Computed values

Boltzmann equation in r2SCAN run on GaGd3O in Pnma, #62, temperature: 300 finished: mean fractional phonon linewidth ⟨Γ/ω⟩ at T = 300 K from r²SCAN = 2.3 %, wave-like tunneling fraction of the lattice thermal conductivity at 300 K from the Boltzmann transport equation with r2SCAN = 7.60 %
HSE run on Dy2S2Te in Immm, #71 (remark: 4f levels left out) finished: calculated smallest direct band-gap energy E_g,dir = 2.97 eV